Computed values

Calculations on the (120) surface of Na2CdGeS4 (Pmn21) with r2SCAN yield a surface formation energy of 0.27 J m-2.
Calculations on the (010) HfMoTc surface (Cmcm, #63) with r2SCAN yield a surface formation energy of 2.53 J m-2.